First-principles data

crystal, symmetry, functional, calculated largest eigenvalue gap in the neighborhood of the Fermi level [eV], calculated energy gap between occupied and unoccupied states [eV]
InGa3AlP5, R3m, DFT-PBEsol, 1.173, 1.173